Relaxed structures from a DFT study of MoO2Cl2 adsorbed on Si(111), with one F on each top Si atom

They can include metastable forms and reference structures, such as a clean host or a free molecule. Learned potentials proposed many of the starting structures, and made any amorphous part.

A slab (Cl2F9H9MoO2Si54), relaxed in r2SCAN+rVV10 with the first 27 atoms held:
77
Lattice="11.531 0 0 -5.7655 9.9862 0 0 0 31" pbc="T T F"
H 1.922 1.11 5
H 5.766 1.11 5
H 9.609 1.11 5
H 0 4.438 5
H 3.844 4.438 5
H 7.687 4.438 5
H -1.922 7.767 5
H 1.922 7.767 5
H 5.766 7.767 5
Si 1.922 1.11 6.495
Si 5.766 1.11 6.495
Si 9.609 1.11 6.495
Si 0 4.438 6.495
Si 3.844 4.438 6.495
Si 7.687 4.438 6.495
Si -1.922 7.767 6.495
Si 1.922 7.767 6.495
Si 5.766 7.767 6.495
Si 0 0 7.28
Si 3.844 0 7.28
Si 7.687 0 7.28
Si -1.922 3.329 7.28
Si 1.922 3.329 7.28
Si 5.766 3.329 7.28
Si -3.844 6.657 7.28
Si 0 6.657 7.28
Si 3.844 6.657 7.28
Si 0 0 9.628
Si 3.842 0.009 9.63
Si 7.691 0.01 9.63
Si 1.929 3.32 9.63
Si 5.767 3.328 9.645
Si 9.603 3.321 9.63
Si 0 6.657 9.604
Si 3.854 6.656 9.63
Si 7.678 6.655 9.63
Si 0 2.219 10.412
Si -1.917 5.549 10.375
Si 1.919 5.549 10.373
Si -3.842 8.876 10.409
Si 0.001 8.871 10.375
Si 3.844 8.876 10.412
Si 3.848 2.221 10.457
Si 7.685 2.22 10.458
Si 5.766 5.543 10.457
Si -1.912 5.554 12.71
Si 1.908 5.556 12.708
Si 0 8.865 12.71
Si -0.001 2.221 12.767
Si 3.851 2.223 12.835
Si 7.68 2.224 12.837
Si 5.766 5.54 12.835
Si -3.84 8.874 12.762
Si 3.841 8.876 12.767
Si 1.913 1.103 13.532
Si 9.617 1.105 13.538
Si -0.001 4.45 13.495
Si 3.795 4.466 13.546
Si -1.91 7.76 13.495
Si 1.912 7.762 13.495
Si 5.767 7.779 13.532
Si 5.767 1.055 13.556
Si 7.735 4.464 13.556
F 5.755 0.735 15.138
F 1.877 1.076 15.139
F 9.648 1.087 15.143
F 0.006 4.474 15.1
F 3.517 4.627 15.138
F 8.006 4.634 15.138
F 1.894 7.744 15.1
F -1.893 7.75 15.099
F 5.772 7.823 15.139
O 5.761 3.331 15.185
Mo 5.565 3.445 16.876
Cl 3.72 2.367 17.527
Cl 5.576 5.582 17.526
O 6.879 2.687 17.567

A slab (Cl2F9H9MoO2Si54), relaxed in r2SCAN+rVV10 with the first 27 atoms held:
77
Lattice="11.531 0 0 -5.7655 9.9862 0 0 0 31" pbc="T T F"
H 1.922 1.11 5
H 5.766 1.11 5
H 9.609 1.11 5
H 0 4.438 5
H 3.844 4.438 5
H 7.687 4.438 5
H -1.922 7.767 5
H 1.922 7.767 5
H 5.766 7.767 5
Si 1.922 1.11 6.495
Si 5.766 1.11 6.495
Si 9.609 1.11 6.495
Si 0 4.438 6.495
Si 3.844 4.438 6.495
Si 7.687 4.438 6.495
Si -1.922 7.767 6.495
Si 1.922 7.767 6.495
Si 5.766 7.767 6.495
Si 0 0 7.28
Si 3.844 0 7.28
Si 7.687 0 7.28
Si -1.922 3.329 7.28
Si 1.922 3.329 7.28
Si 5.766 3.329 7.28
Si -3.844 6.657 7.28
Si 0 6.657 7.28
Si 3.844 6.657 7.28
Si 0.001 0 9.628
Si 3.841 0.01 9.63
Si 7.69 0.009 9.63
Si 1.929 3.321 9.63
Si 5.766 3.328 9.644
Si 9.604 3.321 9.63
Si 0.001 6.657 9.604
Si 3.854 6.655 9.63
Si 7.678 6.656 9.63
Si 0.002 2.219 10.412
Si -1.917 5.55 10.372
Si 1.919 5.549 10.376
Si -3.842 8.876 10.412
Si 0.001 8.871 10.376
Si 3.844 8.876 10.409
Si 3.848 2.22 10.457
Si 7.685 2.221 10.457
Si 5.767 5.543 10.456
Si -1.908 5.555 12.706
Si 1.913 5.554 12.711
Si 0.001 8.866 12.711
Si 0.003 2.221 12.767
Si 3.852 2.224 12.834
Si 7.681 2.222 12.835
Si 5.766 5.54 12.834
Si -3.839 8.877 12.767
Si 3.841 8.874 12.762
Si 1.917 1.105 13.538
Si 9.621 1.103 13.532
Si 0.001 4.45 13.495
Si 7.738 4.466 13.545
Si -1.91 7.76 13.495
Si 1.913 7.761 13.495
Si 5.767 7.778 13.532
Si 5.765 1.056 13.556
Si 3.798 4.464 13.555
F 5.775 0.738 15.138
F 1.89 1.089 15.143
F 9.657 1.077 15.139
F -0.006 4.475 15.099
F 3.531 4.629 15.138
F 8.022 4.629 15.136
F -1.892 7.741 15.099
F 1.897 7.751 15.099
F 5.764 7.822 15.138
O 5.781 3.333 15.17
Mo 5.967 3.441 16.863
Cl 7.807 2.361 17.524
O 4.647 2.682 17.541
Cl 5.953 5.575 17.52

A slab (Cl2F9H9MoO2Si54), relaxed in r2SCAN+rVV10 with the first 27 atoms held:
77
Lattice="11.531 0 0 -5.7655 9.9862 0 0 0 31" pbc="T T F"
H 1.922 1.11 5
H 5.766 1.11 5
H 9.609 1.11 5
H 0 4.438 5
H 3.844 4.438 5
H 7.687 4.438 5
H -1.922 7.767 5
H 1.922 7.767 5
H 5.766 7.767 5
Si 1.922 1.11 6.495
Si 5.766 1.11 6.495
Si 9.609 1.11 6.495
Si 0 4.438 6.495
Si 3.844 4.438 6.495
Si 7.687 4.438 6.495
Si -1.922 7.767 6.495
Si 1.922 7.767 6.495
Si 5.766 7.767 6.495
Si 0 0 7.28
Si 3.844 0 7.28
Si 7.687 0 7.28
Si -1.922 3.329 7.28
Si 1.922 3.329 7.28
Si 5.766 3.329 7.28
Si -3.844 6.657 7.28
Si 0 6.657 7.28
Si 3.844 6.657 7.28
Si 0.001 0 9.629
Si 7.686 -0.001 9.613
Si -1.919 3.33 9.629
Si 1.919 3.329 9.629
Si 5.767 3.382 9.648
Si 0.001 6.645 9.628
Si -3.843 6.656 9.635
Si 3.844 6.656 9.634
Si -1.918 9.984 9.613
Si 0.001 2.215 10.419
Si 3.853 2.218 10.374
Si 7.681 2.218 10.376
Si -1.922 5.544 10.428
Si 1.926 5.543 10.427
Si -3.837 8.877 10.403
Si 0.002 8.869 10.379
Si 3.841 8.878 10.403
Si 5.767 5.612 10.514
Si 3.848 2.113 12.709
Si 7.685 2.111 12.71
Si 0.001 8.819 12.717
Si -3.802 8.87 12.749
Si 3.806 8.872 12.749
Si 0.001 2.19 12.776
Si -1.924 5.51 12.79
Si 1.927 5.512 12.788
Si 5.769 5.298 12.901
Si 5.767 1.036 13.509
Si 1.936 1.083 13.515
Si 9.598 1.083 13.514
Si 3.797 4.279 13.474
Si 7.738 4.276 13.475
Si 0.003 4.408 13.543
Si -1.905 7.736 13.535
Si 1.91 7.739 13.534
Si 5.767 8.19 13.78
O 5.769 6.56 14.034
F 5.766 1.049 15.107
F 1.993 1.121 15.112
F 9.543 1.12 15.112
F 3.782 4.263 15.112
F 7.764 4.262 15.113
F 0.005 4.408 15.143
F -1.799 7.832 15.125
F 1.809 7.831 15.125
F 5.768 8.88 15.209
Mo 5.773 5.252 16.144
Cl 4.07 6.577 16.833
Cl 7.476 6.579 16.828
O 5.774 3.878 17.049
